Computed values

We ran transition-state theory on rev-vdW-DF2//r2SCAN+rVV10 on the reaction O-H* + HfCp2Cl2 → O-Hf(C5H5)2Cl* + HCl (HfCp2Cl2 = dichlorobis(cyclopentadienyl)hafnium) at a full inhibitor layer of acetic acid (bound by AcOH + OH* → C2H3O2* + H2O; 3.4 per nm²) on amorphous SiO2 with 4.1 OH per nm² (1.45 nm² cell, gas at 10 Pa) (remark: not checked against measurements; a spectator ligand has slipped on or left its metal; an unconfirmed saddle; one patch of a glass that a learned potential made; the slab has a lower form; with estimated vibrations) and found that its log10 of the net turnover frequency in s⁻¹ at 150 °C, neglecting competing reactions is -26.0, its log10 of the net turnover frequency in s⁻¹ at 250 °C, neglecting competing reactions is -21.7 and its log10 of the net turnover frequency in s⁻¹ at 350 °C, neglecting competing reactions is -18.7.
When the reaction O-[C2H6ClSi]* + MoO2Cl2 → O-MoO2Cl* + [C2H6ClSi]Cl at a full inhibitor layer of dichlorodimethylsilane (bound by SiMe2Cl2 + H* → SiC2H6Cl* + HCl; 3.6 per nm²) on OH-terminated amorphous Al2O3 (7.2 OH nm⁻²) (surface cell area 1.11 nm², p = 10 Pa) is calculated with transition-state theory on r2SCAN+rVV10 (remark: not checked against measurements; one patch of a glass that a learned potential made; the slab has a lower form; with estimated vibrations), the log10 of the net turnover frequency in s⁻¹ at 250 °C, neglecting competing reactions is -16.5, the log10 of the net turnover frequency in s⁻¹ at 400 °C, neglecting competing reactions is -12.9 and the log10 of the net turnover frequency in s⁻¹ at 550 °C, neglecting competing reactions is -10.5.
When the reaction N-H* + HfCpCl3 → N-HfCl3* + CpH (HfCpCl3 = trichloro(cyclopentadienyl)hafnium) on a-Si3N4 with 4.3 NH2/nm² and 4.3 NH/nm² (surface cell area 1.16 nm², p = 10 Pa) is calculated with transition-state theory on optB88-vdW//r2SCAN+rVV10 (remark: r2SCAN+rVV10 missed its lab check on sticking probabilities; its edge-sharing tetrahedra may be unusually reactive; one patch of a glass that a learned potential made; the slab has a lower form; with estimated vibrations), the log10 of the net turnover frequency in s⁻¹ at 150 °C, neglecting competing reactions is -5.7, the log10 of the net turnover frequency in s⁻¹ at 250 °C, neglecting competing reactions is -4.8, the log10 of the net turnover frequency in s⁻¹ at 350 °C, neglecting competing reactions is -4.6 and the log10 of the net turnover frequency in s⁻¹ at 450 °C, neglecting competing reactions is -4.5.
We ran transition-state theory on r2SCAN+rVV10 on the reaction MoO2Cl2 → MoOCl2* + O* at a full inhibitor layer of bis(dimethylamino)dimethylsilane (bound by SiMe2(NMe2)2 → SiC6H17N2* + ½ H2; 1.9 per nm²) on clean Ru(0001) (surface cell area 1.57 nm², p = 10 Pa) (remark: not checked against measurements; from a constrained structure, not a true saddle; the adsorbed precursor is ionized, so this holds only at about one per cell; the inhibitors move aside, over an unknown barrier; the product can fall back, so it assumes a further step that takes 1 s; the rate leaves out the wait in a deeper state, so may be far too fast; the top may be a constrained point on the way into the layer; with estimated vibrations) and found that its log10 of the net turnover frequency in s⁻¹ at 250 °C, neglecting competing reactions is 4.2, its log10 of the net turnover frequency in s⁻¹ at 400 °C, neglecting competing reactions is 3.2 and its log10 of the net turnover frequency in s⁻¹ at 550 °C, neglecting competing reactions is 0.3.
We ran transition-state theory on r2SCAN+rVV10 on the reaction [C5H7O2]* + Hf(NEtMe)4 → NEtMe* + [C5H7O2]Hf(NEtMe)3* (Hf(NEtMe)4 = tetrakis(ethylmethylamido)hafnium) at a full inhibitor layer of acetylacetone (enol) (bound by Hacac + OH* → C5H7O2* + H2O; 3.3 per nm²), less one molecule per cell, on OH-terminated amorphous HfO2 (6.7 OH nm⁻²) (surface cell area 1.19 nm², p = 10 Pa) (remark: not checked against measurements; crowded by its periodic images; from a constrained structure, not a true saddle; one patch of a glass that a learned potential made; other bonds change too; the product can fall back, so it assumes a further step that takes 1 s; with estimated vibrations) and found that its log10 of the net turnover frequency in s⁻¹ at 150 °C, neglecting competing reactions is -25.3, its log10 of the net turnover frequency in s⁻¹ at 250 °C, neglecting competing reactions is -22.1 and its log10 of the net turnover frequency in s⁻¹ at 350 °C, neglecting competing reactions is -20.9.
We ran transition-state theory on optB88-vdW//r2SCAN+rVV10 on the reaction Hf(MeCp)2Me(OMe) → C14H19HfO* + H* (by C-H scission; Hf(MeCp)2Me(OMe) = methoxo(methyl)bis(methylcyclopentadienyl)hafnium) at a full inhibitor layer of butylphosphonic acid (bound by BuPO3H2 → PC4H10O3* + ½ H2; 5.4 per nm²) on clean W(110) (surface cell area 1.48 nm², p = 10 Pa) (remark: not checked against measurements; from a constrained structure, not a true saddle; the final products' energy is unknown; the inhibitors move aside, over an unknown barrier; with estimated vibrations) and found that its log10 of the net turnover frequency in s⁻¹ at 150 °C, neglecting competing reactions is -94.1, its log10 of the net turnover frequency in s⁻¹ at 250 °C, neglecting competing reactions is -77.0 and its log10 of the net turnover frequency in s⁻¹ at 350 °C, neglecting competing reactions is -65.3.